Crystal; Symmetry; Functional; Result; experiment
trigonal Li7PS2; P3m1, no. 156; PBE; "density 1.60 g/cm^3; energy above the lowest-energy combination of other phases 40 meV per atom; cohesive energy Ec 3.15 eV per atom"; -
wurtzite magnesium telluride; -; r2SCAN+rVV10; "density 3.77 g/cm^3; cohesive energy Ec 3.19 eV per atom"; "density = 3.86 g/cm³ (wurtzite, calculated (X-ray) density); MgTe (phase not stated): cohesive energy = 132 kcal/mol, or 2.86 eV per atom (four-coordinate structure)"
LiBI4; I-4; r2SCAN+rVV10; "density 4.18 g/cm^3; cohesive energy Ec 2.77 eV per atom"; -
hexagonal MoBe2C2; P63/mmc, no. 194; r²SCAN; "density 5.67 g/cm^3; energy above the lowest-energy combination of other phases -1 meV per atom; cohesive energy Ec 5.92 eV per atom; total density of states (TDOS) at EF 0.01 per eV per atom"; -